First-principles data

1. low-density non-crystalline InGaZnO<sub>4</sub> (mass density 5.24 g/cm³), H atom (neighbours Zn at 1.64 Å (which has 2 O), Zn at 1.71 Å (3 O); nearest O at 2.79 and 3.03 Å) at an O vacancy holding one H (charge 0; as H on metal; the missing O was bonded to 2 Ga and 1 Zn; nearest metals Zn at 1.6 Å, Ga at 1.9 Å, Ga at 2.7 Å, Zn at 2.8 Å and Zn at 3.6 Å): r2SCAN (remark: not checked against measurements; a learned potential made the glass; this form is never the stable one in HSE06) ¹H Fermi contact hyperfine coupling 79.6 MHz, A<sub>min</sub>(¹H) (hyperfine principal value of smallest magnitude) 75.9 MHz, principal hyperfine parameter A<sub>ii</sub> of ¹H (second largest in magnitude) 77.3 MHz, largest-magnitude eigenvalue of the ¹H hyperfine matrix 85.7 MHz
2. amorphous In-Ga-O with In:Ga = 1:2, H atom (neighbours Ga at 1.70 Å (which has 4 O), In at 1.83 Å (4 O); nearest O at 2.25 and 2.50 Å) at an O vacancy with one H 2.4 Å away (charge 0; as H on metal; the missing O was bonded to 2 In and 1 Ga; the metals nearest to the vacant site are Ga at 1.7 Å, In at 2.0 Å, In at 2.6 Å, In at 3.1 Å and Ga at 3.5 Å): LAK on r²SCAN geometries (remark: not checked against measurements; a learned potential made the glass; this form is never the stable one in HSE06) ¹H Fermi contact hyperfine coupling 22 MHz, A<sub>min</sub>(¹H) (hyperfine principal value of smallest magnitude) 20.2 MHz, principal hyperfine parameter A<sub>ii</sub> of ¹H (second largest in magnitude) 20.6 MHz, largest-magnitude eigenvalue of the ¹H hyperfine matrix 25.0 MHz
3. amorphous Ga-Zn oxide (Ga:Zn = 2:1), H atom (neighbours Zn at 1.66 Å (which has 3 O), Ga at 1.83 Å (4 O); nearest O at 2.40 and 2.54 Å) at an O vacancy holding one H (charge 0; as H on metal; the missing O was bonded to 2 Ga and 2 Zn; nearest metals Zn at 1.9 Å, Ga at 2.0 Å, Zn at 2.4 Å, Ga at 2.4 Å and Zn at 3.4 Å): LAK on r²SCAN geometries (remark: not checked against measurements; a learned potential made the glass; it may ionize in a larger cell; this form is never the stable one in HSE06) ¹H Fermi contact hyperfine coupling 61.5 MHz, A<sub>min</sub>(¹H) (hyperfine principal value of smallest magnitude) 58.5 MHz, principal hyperfine parameter A<sub>ii</sub> of ¹H (second largest in magnitude) 60.0 MHz, largest-magnitude eigenvalue of the ¹H hyperfine matrix 65.8 MHz
4. amorphous In-Ga-Zn oxide (In:Ga:Zn = 5:1:3), H atom (neighbours In at 1.85 Å (which has 4 O); nearest O at 2.59 and 2.70 Å) at an O vacancy with one H 2.3 Å away (charge 0; as H on metal; the missing O was bonded to 3 In and 1 Zn; the metals nearest to the vacant site are In at 1.9 Å, In at 2.0 Å, In at 2.7 Å, Zn at 2.7 Å and In at 3.4 Å): LAK on r²SCAN geometries (remark: not checked against measurements; a learned potential made the glass; the structure isn't a minimum in HSE06; this form is never the stable one in HSE06) ¹H Fermi contact hyperfine coupling 84.3 MHz, A<sub>min</sub>(¹H) (hyperfine principal value of smallest magnitude) 82.5 MHz, principal hyperfine parameter A<sub>ii</sub> of ¹H (second largest in magnitude) 83.7 MHz, largest-magnitude eigenvalue of the ¹H hyperfine matrix 86.8 MHz